{"compound": "zinc-blende boron nitride", "system": "copper-for-boron substitution, charge +1, spin 3/2, about Td symmetry, nucleus: Cu with 4 N at 1.80 Å, part of the defect and with the most spin", "method": "PBEsol on HSE06 geometries", "remark": "transition-metal guests' couplings missed their lab check; the orbital term is left out, and may be large", "⁶³Cu anisotropic hyperfine constant b (A∥ = a + 2b) [MHz]": 0.00}
{"compound": "wurtzite ZnO", "space_group": "P63mc", "system": "Cu on Zn's site next to S on O's site, charge +1, spin 1, about Cs symmetry, nucleus: Cu with 3 O at 1.88 to 1.90 Å and 1 S at 2.24 Å, part of the defect and with the most spin", "method": "r²SCAN on HSE06 geometries", "remark": "transition-metal guests' couplings missed their lab check; another electronic state than HSE06's; the orbital term is left out, and may be large", "⁶³Cu anisotropic hyperfine constant b (A∥ = a + 2b) [MHz]": -17.6}